r2SCAN+D3(BJ) predicts that the CaSn2Bi2 (0001) surface in R-3m (8.9 Å film) has a computed smallest direct gap of 0.384 eV.

HSE06 gives the (001) surface of Ba5Sb4 in Cmce (18.0 Å film) a computed smallest direct gap of 1.119 eV.

HSE06 predicts that GaAl2BN4 in I-4 has a computed smallest direct gap of 4.333 eV and a hole mass (harmonic mean over directions) of 0.619 m_e.

PBEsol gives the ordered RbCl0.8I0.2 (100) surface in C2/m (13.6 Å film) a computed smallest direct gap of 3.300 eV.

r2SCAN predicts that the BaWN3 (110) surface in C2/m (14.9 Å film) has a computed smallest direct gap of 1.480 eV.

r2SCAN+rVV10 predicts that a 2D sheet of AgHS in Aem2 (2 layers) has a computed smallest direct gap of 2.339 eV.

WC gives Cu2InAlTe4 in I-42m a computed smallest direct gap of 0.278 eV.

LDA gives the SrAg2Te2 (10-11) surface in P-3m1 (14.2 Å film) a computed smallest direct gap of 1.019 eV.

HSE06 predicts that Cu2AlBSe4 in I-4 has a computed smallest direct gap of 2.644 eV.

HISS gives the (11-20) surface of Li2YO6I in R-3 (10.3 Å film) a computed smallest direct gap of 3.930 eV.

HSEsol predicts that the ordered SrS0.8Se0.2 (100) surface in C2/m (12.3 Å film) has a computed smallest direct gap of 1.678 eV.

TM gives the (100) surface of Li5CuO4 in C2/m (4.5 Å film) a computed smallest direct gap of 1.150 eV.